DFT results

## P0.9Al0.1O2.4–gallium nitride interface
dielectric-dependent PBE0 results
remark: a learned potential made the glass
calculated insulator gap: 9.351 eV

## Ni in Ta at 700 K
DFT (r2SCAN) results
free energy of segregation to grain boundaries: -1.428 eV
segregation energy at the deepest site: -1.380 eV
volume added per dissolved atom: -7.490 Å³

## cubic lanthanum aluminate (110) on a cubic indium phosphide (110) substrate
r2SCAN+rVV10 with HSE06 band edges results
valence offset (film less substrate): -2.44 eV
conduction offset (film less substrate): 1.05 eV

## niobium/aluminum nitride (10-10) Schottky junction
DFT (r2SCAN) results
interface energy: 2.04 J/m²

## film of C15 ScNi2(100) on monoclinic HgCdO2(11-1)
r2SCAN+rVV10 with HSE06 band edges results
remark: this method failed a lab check: a barrier's change between two metals on one substrate
electron barrier: -0.03 eV
hole barrier: 1.88 eV

## zinc-blende aluminum antimonide (110)/antiperovskite Sr3BiN(110)
r2SCAN+rVV10 results
work of separation: 0.76 J/m²
shortest distance across: 2.08 Å
interface dipole: 2.62 eV

## chromium monoboride/AlGaN2(10-10) Schottky junction
r2SCAN with HSE06 band edges results
remark: this method failed its lab check
electron barrier: 1.79 eV
hole barrier: 2.39 eV

## cubic zinc sulfide (100) on a tetragonal tin monoxide (001) substrate
r2SCAN+rVV10 with HSE06 band edges results
valence offset (film less substrate): -0.91 eV
conduction offset (film less substrate): 2.25 eV

## film of tantalum nitride (10-10) (P-62m) on tetragonal copper cadmium tin sulfide (103)
r2SCAN+rVV10 with HSE06 band edges results
remark: this method failed a lab check: a barrier's change between two metals on one substrate
electron barrier: 0.45 eV
hole barrier: 0.62 eV

## ilmenite-type calcium stannate (0001) on a hexagonal molybdenum disulfide (0001) substrate
r2SCAN+rVV10 with HSE06 band edges results
valence offset (film less substrate): -0.34 eV
conduction offset (film less substrate): 3.01 eV

## TiAl on diamond(110)
DFT (r2SCAN) results
interface energy: 2.82 J/m²

## Ni2Ge on CdSe(000-1)
DFT (r2SCAN) results
interface energy: 1.12 J/m²